an interstitial O2 molecule in amorphous In-Ga-Zn oxide (In:Ga:Zn = 5:1:3); DD-PBE0 (remark: a learned potential made the glass; not checked against measurements, and a related check on crystals missed; the sites that gave a value needn't be typical); SD of ε(0/-2) over sites next to voids 0.34 eV